Simulation summary

## θ-aluminum oxide (No. 12), (Si_Al + Mg_Al) complex, charge 0, C1 symmetry, atom: the defect's Si, with 4 O as neighbours
r²SCAN results
maximum eigenvalue of the atom's 3×3 on-site Hessian block (all other atoms frozen): 52.2 eV/Å²
middle eigenvalue of the on-site force-constant matrix with all other atoms held fixed: 43.7 eV/Å²
self-force constant along the softest principal axis with the rest of the lattice frozen: 36.7 eV/Å²

## zinc-blende gallium(III) arsenide, (V_As + Si_Ga) complex, Cs-symmetric defect, net charge 0
r²SCAN results
average Si–As bond length (3 bonds of the defect Si, 64-site supercell, single k-point): 2.459 Å
total spin magnetic moment: 0 μB

## m-hafnia, (Sc_Hf + S_O) complex, most stable geometry for each charge state
DD-r²SCAN results
remark: not checked against measurements
(+/-) level relative to the valence band maximum: 2.75 eV
∂(ε(+1/-1) − E_VBM)/∂P: -1 meV/GPa
linear pressure coefficient of E_CBM − ε(+1/-1): 9 meV/GPa

## β-Si3N4(0001) with 6.0 NH2 and 6.0 NH per nm², band of the rock of NH2 bonded to Si (mixed with the wag of NH2 bonded to Hf and Si; the higher in wavenumber of 2 such; 2 modes per cell) at the reacting site after the step N-H* + HfBr4 → N-HfBr3* + HBr, 1.5 nm² cell
PBEsol results
remark: not checked against measurements; the product may have lower forms; rough, from few k-points
infrared intensity per cell, sum of the two in-plane polarizations: 200 km/mol

## AlN(0001) with 3/4 ML of F (1 ML = one per top-layer Al atom), surface Al atom (bonded to 3 N and F; 1.8 Å below the adsorbate-free surface's top heavy atom) beside intact adsorbed TiCl4, coverage 1.00 × 10¹⁴ cm⁻²
PBEsol ΔSCF on r²SCAN+rVV10 geometries results
remark: its lab check passed, but had no case like this; the slab has an unscreened polarization field; the slab's own field lowers the top's lines by roughly 0.55 eV against the substrate's; its calibration, in a metal, may not carry over; a bond of the surface opens
Al 2p3/2 binding energy (referenced to the vacuum level of the adsorbate-free surface, calibrated to one measured line): 80.70 eV

## (101) surface of α-cristobalite SiO₂ with a single-silanol density of 4.9 nm⁻², etch step (*O)3Si(SH) + HCl(g) → (*O)3SiCl + H2S(g) (HCl replacing SH), supercell cross-section 1.63 nm²
HSE06-D3(BJ)//r²SCAN+rVV10 results
remark: not checked against measurements
adsorption energy ΔE_ads of the unreacted species (more negative = more strongly bound): -0.45 eV

## reaction Mo(N(CH3)2)4* + H* → Mo(N(CH3)2)3* + HN(CH3)2* on Mo(321) precovered with 10.8 H per nm², cell cross-section 1.67 nm^2
RPBE//rev-vdW-DF2 results
remark: the clean surface was searched harder than the layer; only an estimate, as no saddle converged; the clean surface's cell may differ in width; the clean surface's value is doubtful
ΔETS relative to the clean surface (gas-phase reference for both): 2.21 eV

## RuCp2 adsorbed on Pt(111), with a quarter layer of O in fcc hollows (2×2), molecular adsorbate, areal density 0.94 nm⁻²
rev-vdW-DF2 results
remark: partly dissociated, with a bond stretched by over 18%; a bond of the surface opens
shortest bond length between an C atom of the adsorbate and an Pt atom of the surface: 2.09 Å